Relaxed structures from a DFT study of interstitial Fe at the 30° Shockley partial in Ge (Fd-3m)

They can include metastable forms and reference structures, such as a clean host or a free molecule. Learned potentials proposed many of the starting structures, and made any amorphous part.

The defect in the dipole's cell (FeGe576, charge +1, net moment 3 μB), relaxed in r2SCAN:
577
Lattice="21.4749 -19.7064 0.976 20.3655 19.7064 -0.8394 0 0 16.0607" pbc="T T T"
Ge 12.514 9.422 -0.337
Ge 28.764 10.263 -0.289
Ge 17.223 6.144 -0.162
Ge 26.476 6.965 -0.202
Ge 26.467 9.415 -0.2
Ge 14.854 10.234 -0.215
Ge 14.881 12.704 -0.191
Ge 21.943 2.858 -0.051
Ge 17.279 3.686 -0.094
Ge 24.246 3.685 -0.078
Ge 24.175 6.138 -0.141
Ge 19.545 6.958 -0.134
Ge 19.525 9.416 -0.149
Ge 21.844 10.234 -0.146
Ge 21.852 12.692 -0.114
Ge 17.221 13.514 -0.124
Ge 24.167 13.514 -0.143
Ge 24.205 15.971 -0.075
Ge 17.282 15.975 -0.046
Ge 19.622 16.806 -0.022
Ge 19.744 -0.417 0.086
Ge 15.2 0.405 0.072
Ge 22.042 0.403 0.063
Ge 12.935 -0.427 0.153
Ge 12.97 -2.898 0.286
Ge 26.888 -2.866 0.266
Ge 29.328 -6.95 0.425
Ge 10.747 -6.3 0.459
Ge 31.663 -6.094 0.527
Ge 10.741 -3.893 0.459
Ge 31.666 -3.597 0.464
Ge 8.408 -7.013 0.581
Ge 6.141 -2.894 0.702
Ge 34.037 -2.838 0.877
Ge 6.203 -0.409 0.878
Ge 3.947 0.428 0.977
Ge 41.298 -0.428 1.111
Ge 39.014 0.414 1.17
Ge 4.234 2.886 1.204
Ge 34.267 -0.387 1.338
Ge 6.603 3.687 1.282
Ge 6.649 6.154 1.369
Ge 34.574 3.765 1.487
Ge 34.595 6.199 1.527
Ge 8.998 6.939 1.58
Ge 29.898 7.031 1.568
Ge 11.347 10.268 1.641
Ge 32.27 3.015 1.731
Ge 13.711 6.136 1.747
Ge 29.94 9.47 1.689
Ge 9.6 -0.651 1.794
Ge 11.435 2.811 1.753
Ge 13.755 3.671 1.832
Ge 27.63 6.145 1.797
Ge 16.04 6.958 1.828
Ge 16.029 9.422 1.807
Ge 25.31 10.229 1.818
Ge 25.312 12.679 1.845
Ge 18.458 2.862 1.938
Ge 25.42 2.863 1.932
Ge 20.77 3.68 1.943
Ge 27.717 3.694 1.866
Ge 20.711 6.136 1.884
Ge 23.023 6.956 1.872
Ge 23 9.41 1.859
Ge 18.358 10.236 1.855
Ge 18.375 12.697 1.887
Ge 20.701 13.517 1.903
Ge 30.08 -0.397 2.009
Ge 25.548 0.407 2.016
Ge 20.753 15.976 1.978
Ge 23.075 16.807 1.957
Ge 16.286 -0.419 2.134
Ge 23.249 -0.419 2.06
Ge 11.749 0.384 2.133
Ge 18.586 0.408 2.092
Ge 18.772 -16.82 2.191
Ge 21.093 -15.986 2.172
Ge 21.142 -13.527 2.246
Ge 21.068 -3.69 2.209
Ge 16.422 -2.874 2.225
Ge 23.38 -2.873 2.213
Ge 16.532 -12.682 2.3
Ge 23.468 -12.708 2.264
Ge 16.529 -10.232 2.329
Ge 23.482 -10.246 2.296
Ge 18.841 -9.417 2.291
Ge 25.812 -9.433 2.344
Ge 18.814 -6.962 2.279
Ge 25.799 -6.969 2.323
Ge 14.173 -6.161 2.345
Ge 21.128 -6.146 2.268
Ge 14.129 -3.707 2.291
Ge 28.083 -3.682 2.319
Ge 32.233 0.643 2.315
Ge 28.127 -6.148 2.404
Ge 9.581 -3.008 2.433
Ge 30.404 -2.824 2.397
Ge 30.493 -10.28 2.51
Ge 11.9 -9.458 2.454
Ge 11.882 -7.017 2.48
Ge 32.843 -6.952 2.571
Ge 7.253 -6.215 2.611
Ge 7.276 -3.776 2.655
Ge 35.192 -6.166 2.782
Ge 7.578 0.376 2.802
Ge 35.239 -3.698 2.866
Ge 37.609 -2.9 2.946
Ge 2.832 -0.427 2.978
Ge 0.547 0.415 3.039
Ge 37.898 -0.441 3.17
Ge 35.64 0.392 3.266
Ge 7.802 2.823 3.272
Ge 35.712 2.877 3.432
Ge 33.417 7.029 3.533
Ge 10.176 6.08 3.624
Ge 31.033 6.375 3.593
Ge 10.173 3.584 3.686
Ge 31.105 3.905 3.71
Ge 12.511 6.938 3.726
Ge 12.515 9.422 3.679
Ge 28.784 10.239 3.734
Ge 26.499 6.972 3.824
Ge 26.474 9.422 3.816
Ge 14.851 10.24 3.802
Ge 14.873 12.712 3.83
Ge 14.95 2.854 3.884
Ge 28.874 2.894 3.884
Ge 17.272 3.679 3.924
Ge 24.252 3.683 3.933
Ge 17.216 6.139 3.854
Ge 24.194 6.138 3.877
Ge 19.538 6.956 3.881
Ge 19.523 9.415 3.865
Ge 21.843 10.235 3.869
Ge 21.858 12.694 3.898
Ge 17.213 13.516 3.898
Ge 24.176 13.515 3.869
Ge 24.225 15.974 3.934
Ge 28.902 0.418 3.994
Ge 21.949 2.86 3.961
Ge 17.268 15.978 3.981
Ge 19.605 16.806 4.001
Ge 19.794 -0.414 4.088
Ge 26.635 -0.414 4.077
Ge 15.074 0.402 4.122
Ge 22.092 0.406 4.065
Ge 22.223 -16.819 4.172
Ge 17.646 -15.984 4.227
Ge 24.562 -15.988 4.196
Ge 17.595 -3.693 4.232
Ge 24.559 -3.696 4.245
Ge 19.898 -2.869 4.205
Ge 12.767 -0.453 4.232
Ge 17.679 -13.528 4.28
Ge 24.621 -13.526 4.275
Ge 19.994 -12.7 4.265
Ge 26.96 -12.715 4.342
Ge 19.996 -10.241 4.295
Ge 15.373 -9.413 4.346
Ge 22.316 -9.425 4.3
Ge 15.347 -6.964 4.34
Ge 22.293 -6.967 4.285
Ge 24.616 -6.154 4.314
Ge 17.654 -6.146 4.287
Ge 12.972 -2.901 4.308
Ge 26.875 -2.863 4.285
Ge 13.072 -10.246 4.439
Ge 26.986 -10.246 4.366
Ge 29.334 -6.95 4.439
Ge 29.326 -9.434 4.488
Ge 10.699 -6.168 4.483
Ge 31.673 -6.098 4.538
Ge 10.683 -3.705 4.491
Ge 31.686 -3.603 4.473
Ge 8.406 -7.018 4.6
Ge 6.184 -2.924 4.707
Ge 6.4 -0.457 4.824
Ge 34.077 -2.861 4.876
Ge 4.098 0.408 4.941
Ge 32.295 0.573 4.868
Ge 41.228 -0.428 5.172
Ge 38.941 0.411 5.245
Ge 4.256 2.876 5.207
Ge 34.458 -0.425 5.252
Ge 6.617 3.679 5.277
Ge 6.658 6.149 5.373
Ge 34.628 3.741 5.485
Fe 32.23 5.343 5.55
Ge 34.613 6.216 5.556
Ge 9.003 6.938 5.59
Ge 32.33 2.879 5.676
Ge 29.934 7.035 5.713
Ge 29.95 9.473 5.74
Ge 11.346 10.269 5.657
Ge 11.404 2.793 5.783
Ge 13.701 6.124 5.767
Ge 27.65 6.149 5.83
Ge 16.033 6.95 5.844
Ge 16.026 9.416 5.82
Ge 25.308 10.227 5.834
Ge 30.247 -0.379 5.925
Ge 13.738 3.652 5.852
Ge 27.695 3.7 5.877
Ge 20.711 6.137 5.895
Ge 23.023 6.955 5.882
Ge 22.998 9.409 5.872
Ge 18.357 10.23 5.869
Ge 18.379 12.692 5.898
Ge 25.306 12.676 5.866
Ge 20.705 13.515 5.914
Ge 18.463 2.863 5.95
Ge 25.404 2.863 5.954
Ge 20.773 3.681 5.955
Ge 20.761 15.974 5.985
Ge 23.086 16.808 5.963
Ge 16.325 -0.419 6.099
Ge 23.222 -0.42 6.109
Ge 18.615 0.409 6.073
Ge 25.513 0.408 6.083
Ge 18.759 -16.822 6.22
Ge 21.083 -15.986 6.196
Ge 21.065 -3.691 6.227
Ge 16.428 -2.874 6.231
Ge 23.376 -2.874 6.232
Ge 21.136 -13.527 6.267
Ge 16.563 -12.67 6.307
Ge 23.462 -12.702 6.283
Ge 16.527 -10.22 6.347
Ge 23.482 -10.241 6.312
Ge 18.844 -9.415 6.31
Ge 18.812 -6.961 6.299
Ge 25.805 -6.962 6.337
Ge 21.126 -6.147 6.286
Ge 14.136 -3.709 6.313
Ge 28.099 -3.666 6.329
Ge 11.574 0.358 6.256
Ge 11.899 -9.447 6.444
Ge 25.813 -9.427 6.361
Ge 11.888 -7.011 6.443
Ge 14.182 -6.161 6.354
Ge 28.138 -6.138 6.415
Ge 30.434 -2.813 6.4
Ge 30.494 -10.282 6.525
Ge 32.837 -6.95 6.592
Ge 7.245 -6.22 6.631
Ge 9.548 -2.997 6.582
Ge 7.253 -3.784 6.703
Ge 35.182 -6.162 6.808
Ge 35.225 -3.691 6.905
Ge 2.899 -0.424 6.934
Ge 7.391 0.414 6.926
Ge 37.586 -2.89 6.975
Ge 0.613 0.416 7.008
Ge 37.743 -0.421 7.239
Ge 9.529 -0.645 7.257
Ge 7.765 2.846 7.305
Ge 35.44 0.444 7.363
Ge 35.674 2.906 7.501
Ge 10.167 6.084 7.644
Ge 33.454 7.041 7.618
Ge 10.155 3.591 7.708
Ge 31.153 3.65 7.738
Ge 31.146 6.159 7.719
Ge 12.505 6.938 7.742
Ge 12.514 9.422 7.693
Ge 28.765 10.261 7.749
Ge 26.485 6.966 7.839
Ge 26.468 9.415 7.831
Ge 14.853 10.234 7.815
Ge 14.881 12.704 7.84
Ge 14.965 2.854 7.896
Ge 28.848 2.885 7.88
Ge 17.279 3.687 7.936
Ge 17.223 6.144 7.867
Ge 24.181 6.139 7.892
Ge 19.544 6.958 7.896
Ge 19.524 9.416 7.881
Ge 21.844 10.235 7.885
Ge 21.852 12.693 7.915
Ge 17.22 13.514 7.906
Ge 24.166 13.515 7.887
Ge 29.069 0.439 7.956
Ge 21.939 2.859 7.978
Ge 24.241 3.685 7.953
Ge 17.282 15.975 7.986
Ge 24.204 15.972 7.955
Ge 19.621 16.807 8.009
Ge 19.745 -0.417 8.117
Ge 26.76 -0.417 8.061
Ge 15.2 0.406 8.103
Ge 22.043 0.404 8.094
Ge 22.238 -16.819 8.181
Ge 24.576 -15.99 8.2
Ge 17.587 -3.69 8.25
Ge 19.89 -2.871 8.222
Ge 12.935 -0.427 8.183
Ge 17.628 -15.986 8.253
Ge 17.662 -13.528 8.317
Ge 24.627 -13.529 8.283
Ge 19.982 -12.702 8.281
Ge 19.996 -10.243 8.313
Ge 22.317 -9.424 8.317
Ge 22.299 -6.965 8.3
Ge 24.622 -6.15 8.328
Ge 17.643 -6.145 8.306
Ge 24.565 -3.691 8.258
Ge 12.97 -2.898 8.317
Ge 26.889 -2.868 8.298
Ge 26.968 -12.723 8.351
Ge 26.988 -10.252 8.379
Ge 13.051 -10.219 8.448
Ge 15.367 -9.42 8.371
Ge 15.336 -6.969 8.361
Ge 29.325 -9.435 8.503
Ge 29.328 -6.95 8.456
Ge 10.746 -6.297 8.492
Ge 10.741 -3.89 8.49
Ge 31.668 -3.598 8.498
Ge 8.408 -7.015 8.613
Ge 31.663 -6.094 8.558
Ge 6.141 -2.894 8.732
Ge 34.039 -2.839 8.911
Ge 6.203 -0.408 8.908
Ge 3.947 0.428 9.007
Ge 41.295 -0.427 9.141
Ge 39.011 0.414 9.203
Ge 4.234 2.886 9.234
Ge 6.603 3.687 9.312
Ge 34.262 -0.392 9.384
Ge 6.648 6.154 9.399
Ge 34.573 3.764 9.541
Ge 34.6 6.197 9.592
Ge 8.997 6.939 9.61
Ge 29.928 7.022 9.715
Ge 29.943 9.462 9.721
Ge 11.347 10.267 9.671
Ge 9.6 -0.651 9.824
Ge 11.435 2.811 9.784
Ge 32.276 2.994 9.791
Ge 13.711 6.136 9.777
Ge 27.645 6.149 9.835
Ge 16.029 9.422 9.837
Ge 25.31 10.23 9.849
Ge 13.755 3.671 9.862
Ge 27.703 3.697 9.901
Ge 20.71 6.136 9.913
Ge 16.039 6.958 9.858
Ge 23.022 6.956 9.902
Ge 23 9.41 9.888
Ge 18.358 10.236 9.885
Ge 18.375 12.697 9.917
Ge 25.312 12.679 9.874
Ge 20.701 13.517 9.933
Ge 25.549 0.406 10.049
Ge 18.457 2.862 9.969
Ge 25.411 2.862 9.96
Ge 20.769 3.68 9.974
Ge 20.753 15.976 10.008
Ge 23.075 16.807 9.987
Ge 23.25 -0.42 10.091
Ge 30.091 -0.397 10.053
Ge 18.586 0.408 10.122
Ge 18.774 -16.82 10.23
Ge 21.094 -15.986 10.205
Ge 21.068 -3.69 10.239
Ge 23.38 -2.874 10.244
Ge 16.287 -0.418 10.164
Ge 11.749 0.384 10.164
Ge 21.14 -13.528 10.278
Ge 16.534 -12.682 10.341
Ge 23.466 -12.708 10.293
Ge 23.482 -10.247 10.327
Ge 18.841 -9.417 10.324
Ge 18.815 -6.963 10.31
Ge 21.128 -6.146 10.299
Ge 14.129 -3.706 10.322
Ge 16.422 -2.874 10.256
Ge 16.529 -10.233 10.366
Ge 25.811 -9.433 10.374
Ge 25.798 -6.97 10.354
Ge 14.174 -6.16 10.378
Ge 28.127 -6.149 10.435
Ge 28.083 -3.683 10.351
Ge 30.404 -2.825 10.43
Ge 32.242 0.632 10.399
Ge 30.493 -10.281 10.541
Ge 11.897 -9.451 10.493
Ge 11.882 -7.013 10.512
Ge 9.581 -3.007 10.464
Ge 32.843 -6.952 10.602
Ge 7.252 -6.214 10.641
Ge 7.276 -3.775 10.685
Ge 35.192 -6.168 10.813
Ge 7.578 0.376 10.832
Ge 35.24 -3.701 10.9
Ge 37.609 -2.9 10.978
Ge 2.832 -0.427 11.008
Ge 0.548 0.416 11.069
Ge 37.897 -0.442 11.204
Ge 35.641 0.395 11.305
Ge 7.802 2.824 11.302
Ge 35.71 2.879 11.491
Ge 33.43 7.018 11.603
Ge 10.173 3.584 11.716
Ge 31.095 3.883 11.745
Ge 10.176 6.08 11.655
Ge 31.096 6.288 11.713
Ge 12.515 9.422 11.71
Ge 12.511 6.938 11.757
Ge 26.474 9.421 11.845
Ge 14.852 10.239 11.833
Ge 28.784 10.241 11.763
Ge 14.95 2.854 11.915
Ge 28.867 2.885 11.903
Ge 17.215 6.139 11.884
Ge 24.191 6.138 11.907
Ge 19.537 6.955 11.911
Ge 26.495 6.971 11.855
Ge 19.523 9.415 11.895
Ge 21.843 10.235 11.899
Ge 14.874 12.711 11.861
Ge 21.858 12.694 11.928
Ge 17.214 13.516 11.929
Ge 24.176 13.516 11.9
Ge 28.902 0.415 12.031
Ge 21.947 2.86 11.992
Ge 17.272 3.679 11.955
Ge 24.249 3.683 11.966
Ge 17.269 15.977 12.011
Ge 24.225 15.974 11.964
Ge 19.606 16.806 12.031
Ge 19.793 -0.414 12.118
Ge 26.637 -0.418 12.11
Ge 22.091 0.406 12.095
Ge 22.225 -16.819 12.204
Ge 24.563 -15.988 12.227
Ge 19.897 -2.869 12.235
Ge 15.074 0.402 12.152
Ge 17.643 -15.98 12.26
Ge 17.679 -13.523 12.326
Ge 24.62 -13.526 12.305
Ge 19.993 -12.7 12.296
Ge 19.996 -10.242 12.327
Ge 22.316 -9.426 12.33
Ge 22.293 -6.968 12.316
Ge 24.615 -6.156 12.344
Ge 17.653 -6.147 12.318
Ge 17.595 -3.694 12.263
Ge 24.559 -3.698 12.276
Ge 12.971 -2.9 12.339
Ge 26.873 -2.866 12.316
Ge 12.767 -0.453 12.262
Ge 26.96 -12.716 12.372
Ge 26.986 -10.246 12.397
Ge 15.37 -9.417 12.382
Ge 15.347 -6.967 12.372
Ge 13.072 -10.259 12.464
Ge 29.326 -9.434 12.519
Ge 29.334 -6.951 12.47
Ge 10.698 -6.168 12.516
Ge 10.683 -3.706 12.522
Ge 31.686 -3.604 12.505
Ge 8.406 -7.017 12.629
Ge 31.673 -6.098 12.568
Ge 6.184 -2.923 12.737
Ge 34.076 -2.861 12.906
Ge 6.4 -0.457 12.854
Ge 4.099 0.408 12.971
Ge 32.311 0.63 12.964
Ge 41.231 -0.428 13.202
Ge 4.257 2.877 13.238
Ge 34.451 -0.429 13.285
Ge 38.946 0.413 13.275
Ge 6.618 3.679 13.308
Ge 6.658 6.149 13.403
Ge 34.588 3.777 13.511
Ge 32.297 2.982 13.644
Ge 34.598 6.213 13.579
Ge 9.003 6.938 13.62
Ge 29.943 7.024 13.749
Ge 11.346 10.27 13.687
Ge 11.404 2.793 13.814
Ge 13.701 6.124 13.797
Ge 29.943 9.46 13.765
Ge 13.737 3.652 13.883
Ge 27.7 3.704 13.903
Ge 20.709 6.136 13.924
Ge 27.655 6.156 13.855
Ge 16.033 6.95 13.875
Ge 23.018 6.955 13.91
Ge 16.027 9.415 13.851
Ge 22.998 9.409 13.902
Ge 18.358 10.23 13.9
Ge 25.308 10.227 13.864
Ge 18.38 12.691 13.929
Ge 25.306 12.676 13.896
Ge 20.706 13.515 13.945
Ge 30.263 -0.373 13.957
Ge 18.463 2.863 13.982
Ge 25.41 2.865 13.983
Ge 20.774 3.681 13.987
Ge 20.762 15.974 14.016
Ge 23.087 16.808 13.993
Ge 16.324 -0.42 14.129
Ge 23.221 -0.42 14.138
Ge 18.614 0.409 14.103
Ge 25.51 0.409 14.112
Ge 18.761 -16.82 14.25
Ge 21.085 -15.985 14.227
Ge 21.138 -13.526 14.297
Ge 16.536 -12.68 14.344
Ge 23.463 -12.702 14.313
Ge 23.483 -10.241 14.342
Ge 18.841 -9.416 14.34
Ge 18.812 -6.962 14.329
Ge 21.125 -6.147 14.317
Ge 14.135 -3.711 14.343
Ge 21.064 -3.691 14.257
Ge 16.427 -2.876 14.262
Ge 23.375 -2.874 14.262
Ge 11.574 0.358 14.287
Ge 16.53 -10.232 14.377
Ge 25.814 -9.427 14.392
Ge 25.806 -6.961 14.368
Ge 14.179 -6.164 14.385
Ge 28.138 -6.137 14.445
Ge 28.1 -3.665 14.359
Ge 30.434 -2.808 14.429
Ge 11.896 -9.459 14.473
Ge 11.887 -7.022 14.473
Ge 30.494 -10.282 14.555
Ge 32.837 -6.95 14.622
Ge 9.548 -2.998 14.613
Ge 7.244 -6.219 14.66
Ge 7.253 -3.783 14.733
Ge 35.183 -6.162 14.839
Ge 35.225 -3.691 14.933
Ge 37.587 -2.89 15.004
Ge 2.901 -0.424 14.965
Ge 0.616 0.416 15.038
Ge 7.391 0.413 14.957
Ge 9.529 -0.646 15.288
Ge 37.75 -0.422 15.268
Ge 7.765 2.846 15.336
Ge 35.45 0.444 15.381
Ge 35.667 2.91 15.498
Ge 33.438 7.019 15.606
Ge 10.154 3.591 15.738
Ge 31.155 3.696 15.73
Ge 10.167 6.085 15.674
Ge 31.15 6.155 15.688
Ge 12.505 6.938 15.773
Ge 14.965 2.854 15.927
Ge 28.866 2.89 15.905
Ge 29.063 0.442 15.974
Ge 26.757 -0.415 16.088
Ge 22.239 -16.819 16.21
Ge 24.576 -15.989 16.23
Ge 17.622 -15.983 16.277
Ge 17.666 -13.524 16.338
Ge 24.629 -13.528 16.313
Ge 19.985 -12.702 16.313
Ge 19.997 -10.243 16.342
Ge 22.317 -9.424 16.347
Ge 22.299 -6.965 16.33
Ge 17.642 -6.147 16.335
Ge 17.586 -3.691 16.28
Ge 24.566 -3.69 16.288
Ge 19.889 -2.871 16.252
Ge 26.968 -12.723 16.381
Ge 26.988 -10.251 16.41
Ge 15.364 -9.423 16.395
Ge 15.335 -6.973 16.389
Ge 24.622 -6.15 16.358
Ge 13.054 -10.241 16.476
Ge 29.325 -9.434 16.533
